{"compound": "Ho₂O₂Se", "space_group": "P3̄m1", "method": "r2SCAN meta-GGA", "phonon free energy F_ph(50 K) [meV atom⁻¹]": 47, "phonon free energy F_ph(100 K) [meV atom⁻¹]": 44, "phonon free energy F_ph(200 K) [meV atom⁻¹]": 30, "phonon free energy F_ph(298 K) [meV atom⁻¹]": 7, "phonon free energy F_ph(600 K) [meV atom⁻¹]": -104, "phonon free energy F_ph(1000 K) [meV atom⁻¹]": -309}
{"compound": "Sr₇CaPd₂O₁₂", "space_group": "R32", "system": "positive charge carriers (holes)", "method": "HSE06 with spin–orbit coupling", "Seebeck coefficient at 300 K and a carrier concentration of 1e+18 cm⁻³ [μV K⁻¹]": 580, "Seebeck coefficient at 300 K and a carrier concentration of 1e+19 cm⁻³ [μV K⁻¹]": 383, "Seebeck coefficient at 300 K and a carrier concentration of 1e+20 cm⁻³ [μV K⁻¹]": 198, "Seebeck coefficient at 300 K and a carrier concentration of 1e+21 cm⁻³ [μV K⁻¹]": 84}
{"compound": "SmCuSb2", "space_group": "P4/nmm", "method": "r2SCAN meta-GGA", "ħω_ph at 50% of cumulative ρ(77 K) [meV]": 12}
{"compound": "northupite (Na₃Mg(CO₃)₂Cl)", "method": "r2SCAN meta-GGA", "phonon free energy F_ph(50 K) [meV atom⁻¹]": 87, "phonon free energy F_ph(100 K) [meV atom⁻¹]": 86, "phonon free energy F_ph(200 K) [meV atom⁻¹]": 75, "phonon free energy F_ph(298 K) [meV atom⁻¹]": 58, "phonon free energy F_ph(600 K) [meV atom⁻¹]": -28, "phonon free energy F_ph(1000 K) [meV atom⁻¹]": -195}